Calculated properties

| compound | space group | method | calculated VBM–CBM gap [eV] |
|---|---|---|---|
| ordered Sn0.5Si0.5O2 | #20 | LDA | 2.9 |